First-principles data

the Ba-Sr-Ag-In compound BaSrAgIn [No. 38] was studied in r2SCAN, where its L* (CIELAB colour) equals 76, its CIE 1976 a* coordinate equals 3, its CIE b* equals 8 and its C* value in CIELAB color space equals 9.
Within r2SCAN, the Ca-Sc-Ag compound Ca5ScAg6 [No. 65] is found to have a L* (CIELAB colour) of 83, a CIE 1976 a* coordinate of 0.00, a CIE b* of 8 and a C* value in CIELAB color space of 8.
Within r2SCAN, the Ag-Zn compound AgZn3 [No. 25] is found to have a L* (CIELAB colour) of 86, a CIE 1976 a* coordinate of -1, a CIE b* of -5 and a C* value in CIELAB color space of 5.
Within r2SCAN, the Ba-Pd-Ag-Ga compound Ba2Pd4AgGa3 [No. 115] is found to have a L* (CIELAB colour) of 80, a CIE 1976 a* coordinate of -2, a CIE b* of 13 and a C* value in CIELAB color space of 13.
Cu2ZnAlSe4 (copper zinc aluminum selenide) [No. 121] was studied in r2SCAN, where its L* (CIELAB colour) equals 43, its CIE 1976 a* coordinate equals -1, its CIE b* equals -11 and its C* value in CIELAB color space equals 11.
ScPt3Zn2 [P-3m1] was studied in r2SCAN, where its L* (CIELAB colour) equals 79, its CIE 1976 a* coordinate equals 4, its CIE b* equals 14 and its C* value in CIELAB color space equals 15.
Within r2SCAN, Mo5P4 [I4/m] is found to have a L* (CIELAB colour) of 77, a CIE 1976 a* coordinate of 0.00, a CIE b* of 3 and a C* value in CIELAB color space of 3.
La2P3 (lanthanum phosphide) [No. 166] was studied in r2SCAN, where its L* (CIELAB colour) equals 74, its CIE 1976 a* coordinate equals 4, its CIE b* equals 5 and its C* value in CIELAB color space equals 6.
the Ba-Ag-Zn-Al compound Ba2AgZn4Al3 [No. 115] was studied in r2SCAN, where its L* (CIELAB colour) equals 80, its CIE 1976 a* coordinate equals 2, its CIE b* equals 4 and its C* value in CIELAB color space equals 4.
C15b MgCu4Sn was studied in r2SCAN, where its L* (CIELAB colour) equals 89, its CIE 1976 a* coordinate equals -1, its CIE b* equals 5 and its C* value in CIELAB color space equals 5.
Within r2SCAN, Ca3Pt4Si4 (calcium platinum silicide) [No. 71] is found to have a L* (CIELAB colour) of 81, a CIE 1976 a* coordinate of -3, a CIE b* of 7 and a C* value in CIELAB color space of 8.
CaRu6P4 [P-6m2] was studied in r2SCAN, where its L* (CIELAB colour) equals 76, its CIE 1976 a* coordinate equals 1, its CIE b* equals 4 and its C* value in CIELAB color space equals 4.